DFT results

Crystal  Symmetry  System  Method  Remark  Result
Rb2PtSe2  Immm  -  r2SCAN meta-GGA  -  longest distance from Pt to its first shell of neighbours 2.498 Å
YZr2N3  P-3m1  -  PET-OMat-S (machine-learned potential)  -  elastic constant C44 154.9 GPa; Poisson's ratio (Hill average) 0.222; longitudinal speed of sound in a polycrystal 7.596 km/s; transverse speed of sound in a polycrystal 4.542 km/s; elastic Debye temperature 639.1 K
GaAl5N5P  P3m1  +3% biaxial strain in the (0001) plane, other dimensions held  DFT (PBEsol)  -  density of states within about 0.4 eV of the Fermi level 0.062 states/eV per atom; energy relative to the unstrained cell 24.01 meV/atom; mean in-plane stress, positive in tension 10.10 GPa
Zr3NiO  Cmcm  -  r2SCAN meta-GGA  -  longest distance from Ni to its first shell of neighbours 2.663 Å
double perovskite Ba2CdWO6  Fm-3m  -  r2SCAN meta-GGA  -  lowest optical phonon at the zone centre (negative if imaginary) -73.31 cm⁻¹; mean electronic relative permittivity 4.435; long-wavelength refractive index (mean over directions) 2.106; birefringence (extraordinary less ordinary index) 0.000
GaAl2P3  P3m1  at 1 GPa  HSE06 hybrid DFT  -  computed smallest direct gap 3.107 eV
HgZnSeTe  P3m1  -  PET-OMat-S (machine-learned potential)  -  bulk modulus 40 GPa
orthorhombic tridymite (SiO2)  C2221  -1% biaxial strain in the (001) plane  r2SCAN meta-GGA  -  lowest optical phonon at the zone centre (negative if imaginary) 53.83 cm⁻¹
ordered ZnSe0.125Te0.875  P3m1  -  Stillinger-Weber (force field)  -  volume 27.6 Å³/atom
Y2AsTe  R-3m  on the lattice of Sc2AsTe  r2SCAN meta-GGA  -  computed band gap 0.00 eV
Be2HgZn3Te6  P3m1  -  HSE06 hybrid DFT  -  mean electron effective mass 0.15 m_e
ordered BeS0.5Se0.5  P-4m2  -  DFT (PBEsol)  -  volume 15.5 Å³/atom
CaPt2Ge2  I4/mmm  -  MACE-MPA-0 (machine-learned potential)  -  formation energy -0.73 eV/atom
In2CuO4  P4/ncc  on the lattice of Bi2CuO4  r2SCAN meta-GGA  -  lowest optical phonon at the zone centre (negative if imaginary) 30.92 cm⁻¹
Ir2PtNi  I-4m2  on the lattice of Ir2CoNi  PET-OMat-S (machine-learned potential)  -  lowest optical phonon at the zone centre (negative if imaginary) 153.1 cm⁻¹
ordered AlAs0.5Sb0.5  R-3m  -  PET-OMAD-S (machine-learned potential)  without LO-TO splitting  highest zone-center phonon frequency 280 cm-1
Cs2KAlF6  Fm-3m  on the lattice of Cs2KSbF6  HSE06 hybrid DFT  -  computed band gap 7.56 eV
BaLu2As2  I4/mmm  -  OFR2  -  volume 28.2 Å³/atom
Ga3BN2As2  Cm  -  OFR2  -  formation energy -0.24 eV/atom
GeSi2  I-4m2  -1% biaxial strain in the (001) plane  M11  -  computed smallest direct gap 5.377 eV
LaZrZn6  P-6m2  -  DFT (PBEsol)  -  elastic constant C33 150.1 GPa; elastic constant C44 35.54 GPa; Poisson's ratio (Hill average) 0.363; longitudinal speed of sound in a polycrystal 4.087 km/s; transverse speed of sound in a polycrystal 1.893 km/s; elastic Debye temperature 243.2 K
YGaCO  P63mc  -  MS-B86bl  -  hole mass (harmonic mean over directions) 0.450 m_e
SnSc2Te4  R-3m  -  HSE06 hybrid DFT  -  computed band gap 0.80 eV
CsHS  P21/m  -  DFT (PBEsol)  doubtful: two programs disagree under PBEsol  static dielectric constant 12.9